First-principles data

nitrogen substituting for oxygen in amorphous InGaZnO4 generated with a cooling rate of 270 K/ps, at an O site originally bonded to Ga at 1.82 Å, In at 2.14 Å, In at 2.32 Å by HSE (remark: a learned potential made the glass; not checked against measurements, and a related check on crystals missed; the RPA puts such levels lower in energy; one site in one model) → (+1/-1) CTL below the CBM 0.59 eV